{"compound": "La6Pt5Au", "space_group": "C2/m", "method": "r2SCAN", "formation energy per atom [eV/atom]": -1.19}
{"compound": "FeRh4AgGa2", "space_group": "P4/mmm", "method": "r2SCAN", "electron occupation of the 3d subshell per iron atom": 6.3, "occupied Fe 3d band center relative to the Fermi level [eV]": -3.85, "electron occupation of the 4d subshell per rhodium atom": 8.4, "occupied Rh 4d band center relative to the Fermi level [eV]": -2.39, "electron occupation of the 4d subshell per silver atom": 9.7, "occupied Ag 4d band center relative to the Fermi level [eV]": -4.71}
{"compound": "La4SnAsSe2", "space_group": "P2/m", "method": "r²SCAN+rVV10", "unscreened Drude ħω_p [eV]": 3.08, "lowest of the three principal unscreened plasma energies [eV]": 3.03, "lowest plasmon excitation energy [eV]": 11.63, "absorptance averaged over the solar spectrum in the opaque limit [%]": 66, "T_vis of a 10 nm film [%]": 49, "spectral width of the hyperbolic regime [eV]": 0.00}
{"compound": "La6RhGe2S14", "space_group": "P1", "method": "HSE06", "calculated bandgap [eV]": 1.60}